Computed values

Crystal, Case, Theory, Remark, Shortest Co-Cu distance from the solute [Å], Shortest Co-Mo distance from the solute [Å], Bader charge on the Co solute atom [e], Hirshfeld magnetic moment of the Co solute [μB], Co solute Voronoi volume [Å3]
Co impurity at the coincidence interface of (111)-oriented Cu and (110)-oriented Mo, "most stable solute site, one solute atom every 1.11 nm², 10:8 match of surface cells, rotated 5.3°, Mo strained 0.3% and -1.7% in-plane", r2SCAN, "an idealized interface, with no sites tried inside the Mo", 2.38, 2.57, 0.03, 1.73, 12.2